Calculated properties

ωB97M-V//ωB97X-D3(BJ) run on gaseous Ru(CO)2, name: dicarbonylruthenium finished: cation relaxation energy (E_relaxed − E_neutral geometry) = -0.23 eV, E(anion, optimized) − E(anion, neutral geometry) = -0.34 eV
GGA-PBEsol run on B2 AlNi, molybdenum substituting for nickel (Mo(Ni)) (remark: not checked against measurements) finished: formation energy relative to the unstrained crystal at -1.5% hydrostatic volume strain = 130 meV, formation energy relative to the unstrained crystal at +1.5% hydrostatic volume strain = -124 meV, E_f(ε) − E_f(0) for biaxial strain ε = -2% in the (001) plane = 84 meV, E_f(ε) − E_f(0) for biaxial strain ε = +2% in the (001) plane = -154 meV, formation energy relative to the unstrained crystal at -1% strain under [100] uniaxial stress = 14 meV, formation energy relative to the unstrained crystal at +1% strain under [100] uniaxial stress = -21 meV
ωB97M-V/C-PCM//B3LYP-D4 run on HF-mediated Si–N bond breaking with H3O⁺ participation in the Si(NH2)2(OH)-NHSiH3 cluster model of SiN_x in aqueous media, microsolvated by 3 additional H2O, c(preassociated etchant) = 1 mol/L, associative path (remark: this method missed its lab check) finished: G_rel of the reactant complex (RC) at 25 °C, with the infinitely separated reactants set to zero = -30.9 kJ mol⁻¹, Gibbs free energy of the first transition state (Si-F bond formation and H transfer) relative to the separated reactants at 25 °C = -20.6 kJ mol⁻¹, free energy of intermediate 1 (adduct) at 25 °C with respect to the separated reactants = -53.7 kJ mol⁻¹, second-intermediate free energy referenced to the free reactants (adduct, 25 °C) = -116.0 kJ mol⁻¹, Gibbs free energy of TS3 (Si-O bond formation) relative to the separated reactants at 25 °C = -93.4 kJ mol⁻¹, G(INT3, adduct) − G(separated reactants) at 25 °C = -100.6 kJ mol⁻¹
r²SCAN+rVV10 with HSE06 band edges run on 2H-WS2, cobalt substituting for tungsten (Co(W)) (remark: a charge may not be stable; this method missed its lab check) finished: highest stable defect charge state = 1 e
transition-state theory on HSE06-D3(BJ)//r²SCAN+rVV10 run on α-cristobalite SiO2(101) with 4.9 F per nm², ligand transfer F* + HI → I* + HF, which hands I to a top Si atom (originally bonded to 3 O and 1 F), 1.63 nm² cell (remark: r2SCAN+rVV10 missed its lab check on barriers) finished: log10 of the reaction rate per free site (s⁻¹) from the gas at 1 Torr and 150 °C = -17.7, log10 of the reaction rate per free site (s⁻¹) from the gas at 1 Torr and 250 °C = -13.9, log10 of the reaction rate per free site (s⁻¹) from the gas at 1 Torr and 350 °C = -11.2, log10(k/s⁻¹) from the adsorbed state at 150 °C = -11.6, log10(k/s⁻¹) from the adsorbed state at 250 °C = -7.1, log10(k/s⁻¹) from the adsorbed state at 350 °C = -4.2
HSE run on an O vacancy with added NH near the interface of amorphous Al2O3 on amorphous InGaZnO4, 6.4 Å into the amorphous InGaZnO4 from interface 1 (remark: one site in one model; a metastable level; the glass itself may hold the carrier; the passivant doesn't stay bonded at the defect; includes a wider rearrangement of the stack; this method missed its lab check) finished: thermodynamic charge-state transition energy (+4/+3) measured from the valence band top of amorphous InGaZnO4 = 2.29 eV, thermodynamic charge-state transition energy (+3/+2) measured from the valence band top of amorphous InGaZnO4 = 2.35 eV
DD-PBE0 run on N2 as a molecular interstitial in a low-density model of amorphous InGaZnO4 at 4.75 g/cm³, EF at the conduction band minimum, N2 gas reservoir, average for sites adjoining voids (remark: a learned potential made the glass; not checked against measurements; without dispersion) finished: charged-state formation energy (q = 0) = -0.08 eV
RPBE//rev-vdW-DF2 run on SiHCH3* → CH3* + SiH* on Co/Si-terminated CoSi(100) finished: ETS − EIS, with the adsorbed reactant as initial state = 1.09 eV
PBE0-D3(BJ)//ωB97X-D3(BJ) run on gas-phase dissociative ionization e⁻ + 1-C4H8 → CH2CHCH2CH2 + H⁺ + 2 e⁻, parent molecule: 1-butene finished: 0 K thermochemical threshold energy = 17.78 eV
RPBE on r²SCAN geometries run on Al2O3, O primary knock-on atom (PKA), structure: corundum, PKA coordination: 4 Al, cell: 190 atoms, temperature: 0 K, recoil angle to [10-10]: ~3°, angle from head-on to a bonded neighbor: 39°, impact parameter: 0.2 Å (O atom 2.9 Å ahead), recoil energy: 56.3 eV, one trajectory (remark: not checked against measurements) finished: stored energy of the relaxed damage = 10.92 eV
LC-ωPBE + transition-state theory with a kT/h prefactor run on a C dangling bond (backed by three Si) near the interface of Al2O3 on 4H-SiC(0001), 0.9 Å into the 4H-SiC from interface 2, the C face, (000-1), of 4H-SiC against Al2O3, total charge 0, reaction: C• + H2 → C-H + H (remark: one path at one site in one model; the released atom ends up bonded, not free; the products have a lower arrangement; the same calculation in HSE06 missed its lab check) finished: log10 of the ZPE-corrected reverse rate constant in s⁻¹ at 125 °C = 9.0, log10 of the ZPE-corrected reverse rate constant in s⁻¹ at 400 °C = 10.8
r²SCAN run on SnO2 (P42/mnm) with Ti on 3.12% of the Sn sites (8.6×10²⁰ cm⁻³), periodic array of neutral dopants, at the undoped r2SCAN lattice, no spin-orbit coupling (remark: not checked against measurements) finished: number of free carriers per dopant atom in the host bands = 0.00
transition-state theory on HSE06-D3(BJ)//r²SCAN+rVV10 run on 2×2 Ga adatom structure of clean GaN(0001), reaction N2H4(g) → N2H3* + H* (dissociative adsorption; N2H3 goes to the Ga rest atom and H to the Ga adatom) at an adatom and the nearest rest atom (bare Ga and bare Ga), 1.05 nm² surface cell (remark: r2SCAN+rVV10 missed its lab check on barriers) finished: log10(k/s⁻¹) from the adsorbed state at 700 °C = 8.0, log10(k/s⁻¹) from the adsorbed state at 900 °C = 9.0, log10(k/s⁻¹) from the adsorbed state at 1100 °C = 9.7
rev-vdW-DF2//r²SCAN+rVV10 run on a-Si3N4 slab terminated by NH2 (4.3 nm⁻²) and NH (4.3 nm⁻²), reaction N-H* + SiH2I2 → N-SiH2I* + HI, 1.16 nm² supercell (remark: r2SCAN+rVV10 missed its lab check on barriers; its edge-sharing tetrahedra may be unusually reactive; one patch of a glass that a learned potential made; the slab has a lower form) finished: saddle-point energy relative to the isolated reactants = -0.53 eV
harmonic transition-state theory on RPBE//rev-vdW-DF2 run on the reaction SiN(CH3)2* → N(CH3)2* + Si* on Si-terminated PtSi(011) (axes b < a < c) finished: decadic logarithm of the forward rate coefficient in s⁻¹ at 200 °C = 11.7, decadic logarithm of the forward rate coefficient in s⁻¹ at 300 °C = 11.9, decadic logarithm of the forward rate coefficient in s⁻¹ at 400 °C = 12.1, log10 of the site-normalized backward rate constant in s⁻¹ at unit coverages, 300 °C = 7.5
r²SCAN+rVV10 run on bare Mo(110), reaction AlEt3 → C6H14Al* + H* (by C-H scission; AlEt3 = triethylaluminium) at a full inhibitor layer of butanethiol (bound by BuSH → C4H9S* + ½ H2; 5.9 per nm²), less one molecule per cell,, 1.54 nm² cell (remark: an unconfirmed saddle; the inhibitors move aside, over an unknown barrier) finished: qB(reacting Mo, TS) from Bader charge analysis = 0.35 e, qB(reacting C, TS) from Bader charge analysis = -0.79 e, qB(reacting H, TS) from Bader charge analysis = -0.21 e
HSE06 on r²SCAN geometries run on amorphous In-Ga-Zn oxide (In:Ga:Zn = 1:2:1), Ga atom (neighbours O at 1.81, 1.83 and 1.87 Å; nearest metal Ga at 3.12 Å; 1.88 Å from the defect) with the most spin in its sphere at an O vacancy (charge +1; the missing O was bonded to 2 Ga and 1 Zn; nearest metals Ga at 1.9 Å, Zn at 1.9 Å, Ga at 1.9 Å, Ga at 3.1 Å and Ga at 3.3 Å) (remark: a learned potential made the glass; the structure isn't a minimum in HSE06; this form is never the stable one in HSE06) finished: local s spin magnetization inside the PAW sphere = 0.046 electrons, p-projected spin density integrated over the atomic PAW sphere = 0.071 electrons, on-site d spin population (PAW sphere) = 0.008 electrons
r²SCAN+rVV10 run on isolated Y adatom on single-layer MoS2 (remark: this method missed its lab check on metal adatoms) finished: Ead, free-atom reference (negative for exothermic adsorption) = -2.577 eV
PBE0-D3(BJ) run on gas-phase reaction TeBr2 + H2O → TeBr(OH) + HBr (remark: not checked against measurements) finished: enthalpy of reaction at 298 K = 75.4 kJ mol⁻¹, reaction entropy at 298 K and 1 bar = 4 J/(mol K)
PBEsol + Landauer transport run on Cu in the Σ = 5 (210) symmetric tilt boundary of fcc Rh, tilt axis [001], sitting substitutionally on Rh positions, solute excess counted as 1.24 solute atoms per nm² (remark: the same calculation in r2SCAN missed its lab check on pure metals' clean boundaries; may not be converged) finished: impurity-induced excess boundary resistance (resistance × area) = 0.045 fΩ m², area-normalized resistance = 0.363 fΩ m², mean electron reflection probability = 45.9 %, Landauer conductance divided by cross-sectional area = 1.265 ×10¹⁵ S/m²
GGA-PBEsol run on MnP-type NiSi, B(i) migration, path: the lowest for long-range travel along one line (remark: a rival form or path lies close; not checked against measurements) finished: Em(ΔV/V0 = -1.5%, hydrostatic strain) = 1.091 eV, Em(ΔV/V0 = +1.5%, hydrostatic strain) = 0.943 eV, migration barrier Em (ε_biaxial = -2%, (001) plane) = 1.103 eV, migration barrier Em (ε_biaxial = +2%, (001) plane) = 0.968 eV, diffusion barrier under uniaxial [100] loading, strain -1% = 1.048 eV, diffusion barrier under uniaxial [100] loading, strain +1% = 0.984 eV
r²SCAN run on AlAs (space group F-43m), Se on As's site at the antiphase boundary on (110), after sliding sideways from the ideal structure, charge +1 (remark: not checked against measurements) finished: segregation energy at the site closest to the fault plane (negative = bound) = 0.439 eV, segregation energy at the lowest-energy site near the fault (negative = bound) = -0.058 eV
DD-PBE0 on r²SCAN geometries run on one excess K atom in amorphous carbon hydrogenated to 36 at.% H, q = +1 e, averaged over the simulation cells (remark: not checked against measurements; the glass is a bond-switching model; a lower path may be missing) finished: energy barrier to migrate 10 Å from the most stable site = 1.47 eV
r²SCAN run on orthorhombic Cd7Sc (space group Cmcm), at the r2SCAN equilibrium geometry, lattice constants ordered a < c < b finished: Sharvin conductance per unit area through the (001) plane = 0.426 ×10¹⁵ S/m², Sharvin conductance per unit area through the (100) plane = 0.419 ×10¹⁵ S/m², Sharvin conductance per unit area through the (010) plane = 0.437 ×10¹⁵ S/m², Sharvin conductance per unit area through the (110) plane = 0.432 ×10¹⁵ S/m², Sharvin conductance per unit area through the (101) plane = 0.424 ×10¹⁵ S/m², Sharvin conductance per unit area through the (011) plane = 0.452 ×10¹⁵ S/m²
RPBE//rev-vdW-DF2 run on surface reaction Al(N(CH3)2)(Cp)(ads) → Al(Cp)(ads) + N(CH3)2(ads) on Al3Sc(111) with Al/Sc termination (remark: this method puts whole depositions too far uphill) finished: ΔE_rxn (species adsorbed separately) = -0.09 eV
transition-state theory on CCSD(T)//PBE0-D3(BJ) run on gas-phase reaction RuCpEt(CO)2 + H2O → RuEt(OH)(CO)2 + CpH (remark: not checked against measurements; the saddle lies below the separated products; the barrier from the reactants' complex may be much higher) finished: decadic logarithm of the rate per molecule (s⁻¹) at T = 200 °C with 100 Pa of the co-reactant = -14.2, decadic logarithm of the rate per molecule (s⁻¹) at T = 300 °C with 100 Pa of the co-reactant = -11.3, decadic logarithm of the rate per molecule (s⁻¹) at T = 400 °C with 100 Pa of the co-reactant = -9.3
HSE06+rVV10 on r²SCAN+rVV10 geometries run on single Cs adatom on a free-standing pristine 1T-PtSe2 monolayer (remark: the same calculation in r2SCAN+rVV10 missed its lab check; may not be converged) finished: transition-state energy relative to the isolated atom, for passage through the sheet = 4.25 eV
optB88-vdW//rev-vdW-DF2 run on RuCl(CO)2_ads → Ru(CO)2_ads + Cl_ads step on the Ru/Si-terminated surface of CsCl-type RuSi(110) (remark: this method puts whole depositions too far uphill) finished: ΔE_rxn (species adsorbed separately) = 0.33 eV
HSE run on interstitial H in a stack of monoclinic HfO2(010) between W(110) electrodes with 5.6 more O per nm², interface 1, 1.3 Å from the electrode's surface plane, 9.4×10¹³ /cm² (remark: one site in one model; not checked against measurements) finished: ΔEf at the gate-electrode Fermi level, H2 molecules as reference = -0.62 eV
optB88-vdW//rev-vdW-DF2 run on decomposition of TiNI* to TiN* and I* on the N/Ti-terminated (100) surface of TiN (remark: the same calculation in rev-vdW-DF2 missed its lab check; no saddle was found on the path) finished: maximum energy along the proposed reaction path, relative to the adsorbed reactant = 1.02 eV
harmonic transition-state theory on RPBE//rev-vdW-DF2 run on the reaction Ta(NH2)Cl3* → Ta(HCl)(NH)Cl2* on N-terminated ε-TaN(10-11) finished: decadic logarithm of the forward rate coefficient in s⁻¹ at 200 °C = -0.6, decadic logarithm of the forward rate coefficient in s⁻¹ at 300 °C = 1.9, decadic logarithm of the forward rate coefficient in s⁻¹ at 400 °C = 3.6, log10(k_−1/s⁻¹), reverse step, T = 300 °C = 7.4
detailed balance with unit sticking on rev-vdW-DF2 run on H2O adsorbed on Si-terminated tetragonal MoSi2(112) (remark: this method missed its lab check on binding energies) finished: log10 k_des (s⁻¹) at 200 °C = 11.1, log10 k_des (s⁻¹) at 300 °C = 11.7, log10 k_des (s⁻¹) at 400 °C = 12.1